Relaxed structures from a DFT study of Hf on Ge's site in GeSi3 (P-4m2)

They can include metastable forms and reference structures, such as a clean host or a free molecule. Learned potentials proposed many of the starting structures, and made any amorphous part.

A periodic cell (Ge11HfSi36), relaxed in r2SCAN with forces of up to 0.32 eV/Å left:
48
Lattice="-3.8855 -7.7711 -5.4926 3.8855 -7.7711 5.4926 -7.7711 3.8855 5.4926" pbc="T T T"
Si -3.915 -6.203 -3.937
Si -2.029 -9.56 -2.77
Si -1.936 -5.827 -2.718
Si -5.832 -5.786 -2.645
Si -1.972 -11.602 -1.475
Si -1.958 -3.887 -1.429
Si -5.829 -3.82 -1.359
Si -5.889 -7.704 -1.296
Si -1.913 -7.726 -1.333
Ge -0.041 -11.937 0.005
Ge -3.861 -11.618 -0.011
Ge -3.887 -7.736 0.036
Ge -7.782 -3.869 0.01
Ge -3.874 -3.851 0.035
Ge -7.824 -7.733 0.086
Ge -0.004 -3.985 0.11
Si -0.068 -9.881 1.354
Si -3.879 -9.69 1.403
Si -3.9 -5.808 1.435
Si -7.775 -1.938 1.42
Si -3.846 -1.907 1.425
Si -0.021 -0.968 1.385
Si -0.003 -5.954 1.455
Si -7.819 -5.774 1.453
Si -5.809 -9.72 2.742
Si 1.848 -9.688 2.674
Si -5.813 -1.959 2.731
Si -1.872 -1.749 2.728
Si -1.951 -9.677 2.77
Si -5.857 -5.83 2.777
Si -1.953 -5.774 2.77
Si 1.934 -5.835 2.768
Si -1.875 -3.772 4.027
Si -5.88 -11.614 4.146
Si -5.85 -7.8 4.11
Si -1.933 -7.719 4.104
Si -5.813 -3.886 4.1
Si -5.809 -0.036 4.062
Si 2.024 -7.731 4.158
Hf -7.738 2.113 4.379
Ge -3.892 -7.779 5.505
Ge 0.025 -7.766 5.485
Ge -7.744 -3.977 5.511
Ge -3.835 -3.831 5.458
Si -3.865 -5.8 6.851
Si 0.097 -5.808 6.858
Si -3.892 -1.932 6.918
Si -1.829 -5.831 8.158

A periodic cell (Ge11HfSi36, charge +2), relaxed in r2SCAN with forces of up to 0.26 eV/Å left:
48
Lattice="-3.8855 -7.7711 -5.4926 3.8855 -7.7711 5.4926 -7.7711 3.8855 5.4926" pbc="T T T"
Si -5.784 -5.887 -2.773
Si -1.917 -9.7 -2.706
Si -1.96 -11.644 -1.397
Si -5.843 -7.771 -1.365
Si -1.947 -7.757 -1.389
Si -5.778 -3.902 -1.434
Si -2.002 -3.886 -1.417
Ge -3.887 -11.624 0.006
Ge -7.771 -7.727 0.046
Ge -3.881 -7.742 0.005
Ge -7.696 -3.879 0.002
Ge -3.899 -3.869 0.032
Ge -0.038 -3.946 0.036
Si 0.025 -13.731 1.328
Si -0.046 -9.754 1.373
Si -3.863 -9.678 1.381
Si -7.768 -5.79 1.429
Si -3.893 -5.816 1.413
Si -7.736 -1.923 1.403
Si -3.886 -1.917 1.428
Si -0.025 -5.881 1.454
Si -0.032 -1.875 1.578
Si 1.877 -9.711 2.722
Si -5.789 -9.623 2.713
Si 1.929 -5.776 2.725
Si -9.697 -1.988 2.694
Si -1.947 -9.719 2.754
Si -5.825 -5.766 2.759
Si -1.972 -5.821 2.772
Si -1.993 -1.962 2.829
Si -5.828 -1.898 2.766
Si -1.955 -7.766 4.095
Si -5.811 -7.709 4.084
Si 1.889 -7.634 4.14
Si -1.96 -3.909 4.141
Si -5.814 -3.841 4.109
Si -5.813 0.052 4.116
Si -5.772 -11.455 4.163
Hf -7.736 2.472 4.5
Ge -7.759 -7.864 5.444
Ge -3.888 -7.761 5.508
Ge -0.047 -7.764 5.514
Ge -7.765 -3.894 5.475
Ge -3.894 -3.847 5.535
Si -3.891 -5.807 6.902
Si 0.049 -5.795 6.881
Si -3.88 -1.906 6.916
Si -1.878 -5.772 8.214

A periodic cell (Ge11HfSi36, charge -1, atomic moments summing to 0.4 μB), relaxed in r2SCAN:
48
Lattice="-3.8855 -7.7711 -5.4926 3.8855 -7.7711 5.4926 -7.7711 3.8855 5.4926" pbc="T T T"
Si -3.924 -6.203 -3.95
Si -2.036 -9.565 -2.76
Si -1.959 -5.826 -2.708
Si -5.821 -5.783 -2.643
Si -1.972 -11.601 -1.478
Si -1.963 -3.905 -1.419
Si -5.891 -7.709 -1.306
Si -1.901 -7.729 -1.339
Si -5.829 -3.826 -1.349
Ge -0.052 -11.927 0.016
Ge -3.862 -11.614 -0.007
Ge 0.024 -7.849 0.035
Ge -3.882 -7.728 0.021
Ge -7.789 -3.859 0.011
Ge -3.868 -3.858 0.038
Ge -7.825 -7.727 0.083
Ge 0.009 -3.984 0.102
Si -0.03 -9.875 1.361
Si -3.87 -9.676 1.403
Si 0 -5.934 1.446
Si -3.91 -5.808 1.443
Si -7.794 -1.931 1.423
Si -3.843 -1.906 1.424
Si -0.012 -0.985 1.364
Si -7.828 -5.769 1.455
Si -5.805 -9.736 2.742
Si 1.861 -9.684 2.713
Si -5.816 -1.949 2.726
Si -1.86 -1.762 2.727
Si -1.933 -9.684 2.768
Si -5.866 -5.845 2.789
Si -1.953 -5.782 2.771
Si 1.926 -5.834 2.773
Si -1.888 -3.78 4.035
Si -5.878 -11.641 4.14
Si -5.864 -7.819 4.113
Si -1.934 -7.727 4.111
Si 2.013 -7.726 4.133
Si -5.823 -3.883 4.094
Si -5.807 -0.016 4.058
Hf -7.734 2.116 4.36
Ge -3.902 -7.77 5.505
Ge 0.035 -7.763 5.475
Ge -3.848 -3.834 5.464
Si -3.852 -5.787 6.851
Si 0.103 -5.816 6.857
Si -3.898 -1.931 6.922
Si -1.818 -5.823 8.141

A periodic cell (Ge11HfSi36, charge -1, atomic moments summing to 0.5 μB), relaxed in r2SCAN with forces of up to 0.23 eV/Å left:
48
Lattice="-3.8855 -7.7711 -5.4926 3.8855 -7.7711 5.4926 -7.7711 3.8855 5.4926" pbc="T T T"
Si -1.996 -9.696 -2.789
Si -2.03 -5.876 -2.823
Si -5.76 -5.806 -2.71
Si -1.9 -11.608 -1.412
Si -5.798 -7.766 -1.389
Si -1.923 -7.769 -1.426
Si -1.952 -3.967 -1.413
Si -5.846 -3.886 -1.356
Ge -3.823 -11.65 0.028
Ge -3.84 -7.751 0.013
Ge -7.749 -7.748 0.004
Ge -7.827 -3.862 0.017
Ge -3.876 -3.883 0.03
Ge 0.004 -3.846 0.007
Si -0.088 -13.78 1.237
Si -0.079 -1.795 1.328
Si -3.807 -9.691 1.414
Si 0.085 -9.728 1.426
Si -7.778 -5.808 1.414
Si -3.837 -5.824 1.437
Si 0.087 -5.818 1.435
Si -7.792 -1.93 1.422
Si -3.86 -1.991 1.499
Si -5.749 -9.712 2.739
Si -1.861 -9.735 2.777
Si -5.81 -5.827 2.759
Si -1.869 -5.822 2.79
Si -1.903 -1.98 2.811
Si -5.842 -1.932 2.774
Si 0.831 -7.769 3.342
Si -5.944 -11.606 4.133
Si -5.781 -7.777 4.086
Si -1.785 -7.782 4.12
Si -5.815 -3.88 4.101
Si -5.816 0.032 4.088
Si -1.915 -3.902 4.155
Hf 3.117 -7.886 4.837
Ge -7.724 -7.814 5.501
Ge -3.816 -7.774 5.484
Ge -7.756 -3.881 5.504
Ge -3.876 -3.892 5.532
Ge 0.128 -7.781 5.688
Si -3.831 -5.846 6.906
Si -3.813 -1.921 6.89
Si 0.056 -5.781 6.976
Si -5.739 -5.914 8.289
Si -1.903 -5.783 8.261
Si -5.706 -1.88 8.284

A periodic cell (Ge11HfSi36, charge +2), relaxed in r2SCAN:
48
Lattice="-3.8855 -7.7711 -5.4926 3.8855 -7.7711 5.4926 -7.7711 3.8855 5.4926" pbc="T T T"
Hf -3.852 -7.752 -5.252
Si -1.93 -9.733 -2.727
Si -5.863 -5.804 -2.714
Si -1.963 -11.679 -1.382
Si -5.818 -7.771 -1.383
Si -1.927 -7.759 -1.411
Si -5.847 -3.856 -1.36
Si -1.945 -3.858 -1.374
Ge -3.857 -7.762 -0.029
Ge -7.793 -3.874 0.008
Ge -3.883 -3.877 -0.008
Si -3.874 -9.689 1.391
Si -0.002 -9.696 1.398
Si -0.004 -5.854 1.402
Si -7.784 -5.835 1.405
Si -3.886 -5.827 1.402
Si -7.771 -1.914 1.407
Si -3.885 -1.941 1.409
Si -0.005 -13.285 1.566
Si -0.018 -2.229 1.551
Si -5.814 -9.702 2.702
Si -1.943 -9.718 2.727
Si -5.832 -5.827 2.719
Si -1.946 -5.829 2.729
Si -5.826 -1.941 2.727
Si -1.978 -1.97 2.784
Si -9.681 -1.907 2.762
Si -5.78 -11.655 4
Si 1.927 -7.788 4.032
Si -5.819 -7.766 4.063
Si -1.945 -7.778 4.086
Si -5.826 -3.89 4.078
Si -1.969 -3.924 4.133
Si -5.811 -0.009 4.078
Ge -7.768 -7.708 5.422
Ge -7.76 -0.058 5.434
Ge -3.888 -7.768 5.455
Ge 0.014 -7.773 5.456
Ge -7.757 -3.884 5.471
Ge -3.908 -3.901 5.493
Ge -0.014 -3.886 5.493
Ge -3.885 -0.006 5.481
Si -3.886 -5.853 6.895
Si 0 -5.847 6.893
Si -3.891 -1.949 6.895
Si -5.828 -5.848 8.2
Si -1.935 -5.846 8.208
Si -5.836 -1.937 8.211

A periodic cell (Ge11HfSi36, charge -1, atomic moments summing to 0.3 μB), relaxed in r2SCAN:
48
Lattice="-3.8855 -7.7711 -5.4926 3.8855 -7.7711 5.4926 -7.7711 3.8855 5.4926" pbc="T T T"
Si -1.914 -9.733 -2.689
Si -5.856 -5.803 -2.698
Si -1.901 -5.77 -2.682
Si -1.936 -11.686 -1.399
Si -5.81 -7.772 -1.408
Si -1.921 -7.752 -1.421
Si -5.843 -3.869 -1.368
Si -1.924 -3.841 -1.368
Ge -7.752 -7.775 0.002
Ge -3.857 -7.752 -0.02
Ge -0.01 -7.772 0.012
Ge -7.777 -3.871 0.036
Ge -3.877 -3.883 0.02
Si -0.024 -9.749 1.341
Si -0.021 -5.801 1.344
Si -3.865 -9.691 1.364
Si -7.784 -5.837 1.404
Si -3.89 -5.834 1.408
Si -7.782 -1.919 1.41
Si -3.882 -1.945 1.41
Si 0.006 -1.996 1.539
Si 0.013 -13.519 1.561
Si 1.901 -9.773 2.686
Si -5.801 -9.685 2.696
Si -1.938 -9.725 2.74
Si -1.937 -5.832 2.743
Si 1.9 -5.793 2.694
Si -5.84 -5.839 2.752
Si -1.965 -1.973 2.798
Si -5.832 -1.934 2.752
Si -5.701 -11.658 3.946
Si 1.813 -7.789 3.908
Si -5.825 -7.785 4.075
Si -1.938 -7.782 4.067
Si -5.846 -3.887 4.082
Si -1.979 -3.914 4.115
Si -5.805 0.01 4.078
Ge -7.768 -7.832 5.483
Ge -3.877 -7.775 5.473
Ge 0.002 -7.795 5.473
Ge -3.915 -3.906 5.516
Ge -0.002 -3.887 5.49
Ge -7.745 0.063 5.492
Si -3.896 -5.853 6.891
Si 0.021 -5.851 6.858
Si -3.895 -1.948 6.889
Si -1.912 -5.862 8.19
Hf -3.899 -3.862 10.943

A periodic cell (Ge11HfSi36, charge -1, atomic moments summing to 1.4 μB), relaxed in r2SCAN with forces of up to 0.16 eV/Å left:
48
Lattice="-3.8855 -7.7711 -5.4926 3.8855 -7.7711 5.4926 -7.7711 3.8855 5.4926" pbc="T T T"
Si -1.977 -9.758 -2.784
Si -5.897 -6.046 -2.843
Si -1.968 -11.699 -1.459
Si -5.767 -4.004 -1.514
Si -1.906 -3.919 -1.456
Si -5.857 -7.892 -1.401
Si -1.944 -7.827 -1.444
Ge -7.778 -3.946 -0.101
Ge -3.882 -7.809 -0.033
Ge -3.849 -3.936 -0.043
Hf -0.011 -14.779 0.616
Si -7.709 -1.994 1.315
Si -0.014 -1.821 1.343
Si -3.896 -9.753 1.355
Si 0.034 -9.746 1.364
Si -3.884 -5.866 1.366
Si -7.79 -5.848 1.37
Si 0.008 -5.812 1.366
Si -3.864 -1.98 1.361
Si -0.041 -12.618 2.104
Si -5.813 -9.785 2.728
Si -1.936 -9.788 2.682
Si -1.938 -5.886 2.714
Si 1.92 -5.9 2.75
Si -5.83 -5.837 2.702
Si -9.64 -2.045 2.655
Si -5.809 -1.952 2.707
Si -1.918 -2.041 2.719
Si 1.955 -9.707 2.767
Si -5.772 -7.798 4
Si -1.927 -7.844 4.037
Si -1.969 -3.957 4.071
Si -5.827 -3.896 4.05
Si -5.834 -0.005 4.065
Si -5.982 -11.629 4.202
Si 2.082 -7.76 4.186
Ge -7.744 -7.817 5.356
Ge 0.021 -7.811 5.443
Ge -3.864 -7.797 5.457
Ge -7.767 -3.879 5.463
Ge -3.9 -3.929 5.489
Ge -0.01 -3.935 5.467
Ge -3.909 -0.049 5.503
Ge -7.764 0.059 5.485
Si -3.899 -5.864 6.89
Si -0.096 -5.873 6.869
Si -3.902 -1.988 6.9
Si -1.989 -5.785 8.285

A periodic cell (Ge23HfSi72, charge -1, atomic moments summing to 0.2 μB), relaxed in r2SCAN:
96
Lattice="7.7711 0 -10.9852 3.8855 11.6566 -5.4926 7.7711 3.8855 10.9852" pbc="T T T"
Si 9.706 7.735 -12.358
Si 9.723 11.664 -12.383
Si 13.594 11.67 -12.402
Ge 11.661 7.768 -10.977
Ge 7.778 11.653 -10.991
Ge 11.663 11.658 -10.981
Si 11.667 5.828 -9.57
Si 7.783 5.876 -9.559
Si 7.819 9.694 -9.618
Si 11.668 9.721 -9.571
Si 7.655 2.169 -9.502
Si 15.603 13.619 -9.528
Si 9.678 1.973 -8.236
Si 5.833 5.83 -8.243
Si 9.729 5.829 -8.226
Si 9.728 9.702 -8.233
Si 13.606 9.713 -8.236
Si 13.635 13.605 -8.227
Si 5.874 11.651 -7.189
Si 5.825 3.927 -6.865
Si 9.736 3.901 -6.87
Si 5.849 7.769 -6.899
Si 9.739 7.768 -6.876
Si 13.602 7.774 -6.899
Si 9.701 11.661 -6.904
Si 13.601 11.662 -6.896
Ge 7.783 3.885 -5.48
Ge 11.68 3.888 -5.461
Ge 7.784 7.755 -5.49
Ge 11.684 7.751 -5.46
Ge 7.714 11.65 -5.528
Ge 11.647 11.657 -5.498
Ge 15.548 11.655 -5.492
Hf 4.546 11.666 -5.05
Si 7.801 1.946 -4.069
Si 3.937 1.968 -4.134
Si 3.9 5.789 -4.07
Si 7.8 5.827 -4.066
Si 7.747 9.709 -4.096
Si 11.653 9.721 -4.085
Si 15.545 9.717 -4.087
Si 11.646 13.603 -4.085
Si 15.535 13.606 -4.083
Si 11.724 5.816 -4.024
Si 3.76 9.504 -4.02
Si 1.95 5.825 -2.755
Si 5.795 9.695 -2.754
Si 9.699 9.71 -2.756
Si 13.599 9.714 -2.752
Si 9.693 13.59 -2.758
Si 13.59 13.595 -2.751
Si 5.847 1.946 -2.749
Si 5.847 5.82 -2.741
Si 9.748 5.815 -2.733
Si 13.68 5.766 -2.66
Si 17.419 13.56 -2.674
Si 1.967 3.895 -1.414
Si 5.864 3.887 -1.395
Si 9.799 3.888 -1.38
Si 5.834 7.768 -1.396
Si 9.722 7.773 -1.409
Si 13.607 7.777 -1.414
Si 9.706 11.655 -1.417
Si 13.597 11.658 -1.41
Si 13.943 3.883 -1.19
Ge 3.903 3.887 -0.005
Ge 7.822 3.883 0
Ge 11.799 3.877 -0.007
Ge 7.78 7.769 -0.001
Ge 11.667 7.767 0
Ge 15.555 7.876 -0.03
Ge 11.647 11.648 -0.017
Ge 15.541 11.648 -0.011
Ge 7.78 11.675 0.009
Si 3.852 1.948 1.397
Si 7.775 5.83 1.41
Si 11.659 5.824 1.406
Si 7.771 9.721 1.402
Si 11.66 9.718 1.404
Si 11.662 13.587 1.391
Si 9.72 5.825 2.74
Si 9.713 9.713 2.736
Si 13.645 13.522 2.651
Si 5.834 5.821 2.751
Si 13.536 5.87 2.819
Si 9.788 13.65 2.824
Si 5.827 3.88 4.086
Si 9.718 3.888 4.082
Si 9.714 7.775 4.079
Si 9.717 11.656 4.077
Ge 7.779 3.877 5.485
Ge 7.772 7.775 5.482
Ge 11.656 7.783 5.481
Ge 11.662 11.559 5.464
Si 7.778 5.838 6.882
Si 9.763 5.897 8.142

A periodic cell (Ge23HfSi72, charge -1, atomic moments summing to 0.3 μB), relaxed in r2SCAN:
96
Lattice="7.7711 0 -10.9852 3.8855 11.6566 -5.4926 7.7711 3.8855 10.9852" pbc="T T T"
Si 9.696 9.697 -13.702
Si 9.699 7.763 -12.377
Si 9.714 11.664 -12.385
Si 13.587 11.658 -12.399
Ge 11.653 7.772 -10.983
Ge 11.656 11.659 -10.984
Si 11.654 5.834 -9.572
Si 7.771 5.862 -9.572
Si 7.778 9.711 -9.598
Si 11.657 9.723 -9.574
Si 15.529 13.584 -9.596
Si 7.775 2.084 -9.457
Si 5.852 9.689 -8.268
Si 5.805 1.97 -8.199
Si 9.738 1.975 -8.198
Si 5.83 5.833 -8.24
Si 9.713 5.832 -8.234
Si 9.71 9.717 -8.246
Si 13.601 9.713 -8.238
Si 13.599 13.598 -8.233
Si 5.967 11.658 -7.004
Si 5.813 3.912 -6.878
Si 9.738 3.912 -6.864
Si 5.832 7.774 -6.896
Si 9.702 7.786 -6.906
Si 13.601 7.778 -6.896
Si 9.744 11.663 -6.897
Si 13.613 11.659 -6.894
Ge 3.886 0.001 -5.495
Ge 3.883 3.886 -5.485
Ge 7.771 3.889 -5.489
Ge 11.672 3.901 -5.467
Ge 7.769 7.77 -5.493
Ge 11.643 7.79 -5.515
Ge 7.813 11.652 -5.482
Ge 11.677 11.665 -5.496
Ge 15.552 11.653 -5.493
Si 7.771 1.949 -4.078
Si 3.897 1.957 -4.1
Si 3.883 5.804 -4.072
Si 7.77 5.837 -4.075
Si 11.645 5.871 -4.096
Si 7.769 9.71 -4.077
Si 11.655 9.726 -4.09
Si 15.546 9.719 -4.08
Si 11.657 13.608 -4.081
Si 15.542 13.595 -4.079
Si 3.886 9.586 -3.994
Si 1.963 1.966 -2.775
Si 13.577 5.858 -2.775
Si 13.599 9.71 -2.751
Si 5.828 1.946 -2.741
Si 1.944 5.828 -2.743
Si 5.828 5.827 -2.738
Si 9.712 5.834 -2.74
Si 5.843 9.687 -2.717
Si 9.714 9.71 -2.747
Si 9.714 13.599 -2.743
Si 13.599 13.595 -2.744
Si 13.439 3.887 -1.525
Si 1.938 3.894 -1.404
Si 5.809 3.891 -1.398
Si 9.675 3.894 -1.401
Si 5.845 7.762 -1.375
Si 9.715 7.777 -1.395
Si 13.598 7.78 -1.402
Si 9.71 11.658 -1.407
Si 13.595 11.655 -1.405
Ge 3.872 3.884 0.005
Ge 7.745 3.888 0.002
Ge 11.608 3.883 0.011
Hf 15.528 3.903 -0.014
Ge 7.783 7.761 0.019
Ge 11.66 7.771 0.003
Ge 15.54 7.818 -0.005
Ge 7.754 11.647 -0.02
Ge 11.652 11.658 0
Ge 15.541 11.662 -0.006
Si 3.885 1.951 1.416
Si 7.776 5.827 1.423
Si 11.658 5.839 1.416
Si 7.769 9.721 1.407
Si 11.656 9.72 1.413
Si 11.656 13.608 1.409
Si 5.827 5.828 2.75
Si 9.71 9.711 2.744
Si 9.689 13.566 2.715
Si 9.72 5.826 2.754
Si 5.828 3.892 4.092
Si 9.718 3.888 4.088
Si 9.713 7.778 4.094
Si 9.717 11.652 4.089
Ge 7.775 3.883 5.488
Ge 7.771 7.767 5.497
Ge 11.657 11.607 5.488
Si 7.771 5.826 6.903

A periodic cell (Ge11HfSi36, charge -2), relaxed in r2SCAN:
48
Lattice="-3.8855 -7.7711 -5.4926 3.8855 -7.7711 5.4926 -7.7711 3.8855 5.4926" pbc="T T T"
Si -1.932 -9.737 -2.685
Si -5.848 -5.803 -2.705
Si -1.918 -5.777 -2.687
Si -1.941 -11.697 -1.409
Si -5.83 -7.765 -1.41
Si -1.933 -7.755 -1.426
Si -5.836 -3.864 -1.379
Si -1.926 -3.84 -1.389
Ge -0.013 -11.734 0.005
Ge -7.769 -7.767 0.005
Ge -0.031 -7.767 0.012
Ge -3.871 -7.746 -0.025
Ge -7.768 -3.873 0.026
Ge -3.873 -3.877 0.019
Ge 0.008 -3.813 0.011
Si -3.877 -9.687 1.349
Si -0.042 -9.749 1.319
Si -0.037 -5.8 1.33
Si -7.799 -5.832 1.407
Si -3.904 -5.833 1.404
Si -7.793 -1.925 1.407
Si -3.889 -1.938 1.41
Si 0.006 -13.594 1.533
Si 0.003 -1.937 1.518
Si 1.877 -9.778 2.671
Si -5.807 -9.682 2.688
Si -1.95 -9.718 2.734
Si -1.949 -5.835 2.742
Si 1.878 -5.794 2.687
Si -5.855 -5.839 2.758
Si -1.961 -1.961 2.79
Si -5.844 -1.929 2.756
Si -5.674 -11.657 3.918
Si 1.76 -7.795 3.871
Si -5.848 -7.789 4.069
Si -1.96 -7.784 4.065
Si -5.865 -3.884 4.081
Si -1.987 -3.91 4.098
Si -5.825 0.015 4.077
Ge -3.901 -7.778 5.471
Ge -0.017 -7.794 5.467
Ge -3.922 -3.904 5.508
Ge -0.011 -3.893 5.484
Si 0.018 -5.857 6.854
Si -3.909 -5.85 6.884
Si -3.911 -1.946 6.882
Si -1.916 -5.864 8.184
Hf -3.916 -3.873 10.854

A periodic cell (Ge11HfSi36, charge +1, atomic moments summing to 0.6 μB), relaxed in r2SCAN:
48
Lattice="-3.8855 -7.7711 -5.4926 3.8855 -7.7711 5.4926 -7.7711 3.8855 5.4926" pbc="T T T"
Hf -3.845 -7.743 -5.285
Si -1.938 -9.724 -2.691
Si -5.884 -5.788 -2.682
Si -1.926 -5.772 -2.693
Si -1.964 -11.67 -1.366
Si -5.841 -7.759 -1.372
Si -1.953 -7.746 -1.394
Si -1.963 -3.839 -1.352
Si -5.865 -3.843 -1.348
Ge -3.907 -11.646 0.018
Ge -0.011 -7.755 0.001
Ge -3.885 -7.745 -0.002
Ge -7.811 -3.863 0.037
Ge -3.906 -3.87 0.029
Si -3.884 -9.682 1.39
Si -0.019 -9.688 1.406
Si -7.801 -5.825 1.418
Si -3.902 -5.817 1.42
Si -0.018 -5.833 1.41
Si -7.798 -1.903 1.416
Si -3.907 -1.929 1.422
Si -0.023 -13.32 1.592
Si -0.034 -2.172 1.58
Si -5.824 -9.677 2.707
Si -1.959 -9.704 2.748
Si 1.921 -9.725 2.731
Si -5.85 -5.815 2.748
Si 1.922 -5.802 2.734
Si -5.852 -1.929 2.75
Si -1.958 -5.813 2.754
Si -2.005 -1.961 2.814
Si -5.776 -11.641 3.982
Si 1.901 -7.769 4.036
Si -5.831 -7.761 4.078
Si -1.953 -7.763 4.093
Si -5.844 -3.875 4.095
Si -1.984 -3.906 4.146
Si -5.834 0.012 4.084
Ge -3.897 -7.756 5.48
Ge -0.004 -7.767 5.486
Ge -7.775 -7.722 5.462
Ge -3.923 -3.89 5.52
Ge -7.776 -0.018 5.47
Ge -3.91 0.011 5.501
Si -3.907 -5.84 6.902
Si -0.005 -5.831 6.893
Si -3.905 -1.931 6.897
Si -1.944 -5.841 8.209

A periodic cell (Ge23HfSi72, charge +1, atomic moments summing to 0.6 μB), relaxed in r2SCAN:
96
Lattice="7.7711 0 -10.9852 3.8855 11.6566 -5.4926 7.7711 3.8855 10.9852" pbc="T T T"
Si 9.693 7.75 -12.353
Si 9.712 11.667 -12.368
Si 13.593 11.658 -12.379
Ge 7.773 3.927 -10.981
Ge 11.65 7.775 -10.978
Ge 7.766 11.654 -10.975
Ge 11.65 11.662 -10.977
Si 7.772 5.844 -9.56
Si 11.66 5.831 -9.565
Si 7.789 9.704 -9.596
Si 11.659 9.717 -9.575
Si 15.53 13.585 -9.593
Si 7.775 2.048 -9.487
Si 5.81 1.969 -8.199
Si 9.728 1.975 -8.195
Si 9.714 5.837 -8.225
Si 9.709 9.716 -8.237
Si 13.596 9.715 -8.235
Si 13.599 13.596 -8.228
Si 5.984 11.674 -7.042
Si 5.824 3.904 -6.873
Si 9.738 3.905 -6.855
Si 5.837 7.772 -6.886
Si 9.715 7.781 -6.886
Si 13.602 7.776 -6.89
Si 9.738 11.655 -6.889
Si 13.608 11.654 -6.886
Ge 3.884 3.894 -5.487
Ge 7.77 3.893 -5.48
Ge 11.668 3.899 -5.463
Ge 7.771 7.77 -5.486
Ge 11.654 7.787 -5.499
Hf 3.919 11.569 -5.481
Ge 7.793 11.659 -5.476
Ge 11.664 11.663 -5.482
Ge 15.545 11.655 -5.486
Si 7.776 1.946 -4.078
Si 3.908 1.956 -4.106
Si 3.885 5.8 -4.067
Si 7.777 5.831 -4.073
Si 11.655 5.857 -4.092
Si 7.776 9.703 -4.077
Si 11.664 9.72 -4.084
Si 15.54 9.717 -4.083
Si 11.657 13.602 -4.077
Si 15.534 13.595 -4.08
Si 3.869 9.505 -3.911
Si 13.591 5.865 -2.77
Si 5.825 1.949 -2.737
Si 5.828 5.828 -2.735
Si 9.719 5.83 -2.737
Si 5.854 9.689 -2.696
Si 9.717 9.712 -2.742
Si 13.6 9.712 -2.74
Si 17.479 9.721 -2.743
Si 13.595 13.6 -2.737
Si 17.434 13.584 -2.686
Si 13.484 3.891 -1.507
Si 1.948 3.894 -1.395
Si 5.827 3.883 -1.385
Si 9.701 3.884 -1.391
Si 5.852 7.743 -1.353
Si 9.714 7.769 -1.39
Si 13.603 7.777 -1.391
Si 9.709 11.654 -1.401
Si 13.595 11.656 -1.397
Ge 3.877 3.896 0.009
Ge 7.765 3.89 0.013
Ge 11.633 3.886 0.017
Ge 7.788 7.762 0.031
Ge 11.656 7.775 0.003
Ge 7.759 11.649 -0.008
Ge 11.648 11.657 -0.004
Ge 15.529 11.652 0.013
Si 3.885 1.95 1.417
Si 7.782 5.821 1.431
Si 11.666 5.838 1.412
Si 7.773 9.717 1.413
Si 11.654 9.721 1.406
Si 11.655 13.599 1.398
Si 9.712 9.714 2.75
Si 9.695 13.57 2.717
Si 13.618 13.571 2.711
Si 5.823 1.947 2.754
Si 5.83 5.83 2.757
Si 9.728 5.827 2.757
Si 13.591 9.718 2.752
Si 5.83 3.887 4.105
Si 9.721 3.889 4.097
Si 9.716 7.775 4.096
Si 9.708 11.654 4.095
Ge 7.778 3.886 5.493
Ge 7.769 7.778 5.489
Ge 11.651 11.607 5.485
Si 7.771 5.839 6.885
Si 9.731 5.879 8.192

A periodic cell (Ge11HfSi36, charge -1, net moment 1 μB), relaxed in HSE06:
48
Lattice="-3.8855 -7.7711 -5.4926 3.8855 -7.7711 5.4926 -7.7711 3.8855 5.4926" pbc="T T T"
Si -1.913 -9.74 -2.688
Si -5.851 -5.798 -2.697
Si -1.904 -5.772 -2.684
Si -1.929 -11.691 -1.395
Si -5.82 -7.77 -1.406
Si -1.927 -7.756 -1.42
Si -5.827 -3.864 -1.366
Si -1.914 -3.842 -1.372
Ge -0.002 -11.696 0.003
Ge -7.763 -7.771 0.001
Ge -3.863 -7.752 -0.023
Ge -0.013 -7.769 0.002
Ge -7.756 -3.872 0.031
Ge -3.865 -3.88 0.018
Si -0.024 -9.733 1.343
Si -0.022 -5.814 1.347
Si -3.862 -9.693 1.355
Si -7.781 -5.835 1.405
Si -3.888 -5.832 1.402
Si -7.78 -1.923 1.409
Si -3.88 -1.942 1.408
Si 0.009 -2.014 1.544
Si 0.014 -13.509 1.558
Si 1.898 -9.766 2.686
Si -5.793 -9.687 2.692
Si -1.94 -9.72 2.739
Si -1.94 -5.833 2.744
Si 1.9 -5.795 2.689
Si -5.836 -5.833 2.751
Si -1.963 -1.975 2.799
Si -5.83 -1.935 2.751
Si -5.676 -11.66 3.943
Si 1.795 -7.786 3.905
Si -5.84 -7.784 4.075
Si -1.957 -7.781 4.076
Si -5.841 -3.886 4.09
Si -1.974 -3.915 4.119
Si -5.818 0.01 4.083
Ge -3.898 -7.776 5.476
Ge -0.012 -7.793 5.467
Ge -3.909 -3.906 5.518
Ge 0.003 -3.893 5.488
Ge -7.752 0.042 5.504
Si -3.896 -5.853 6.892
Si 0.027 -5.854 6.857
Si -3.892 -1.945 6.886
Si -1.907 -5.862 8.186
Hf -3.9 -3.87 10.945
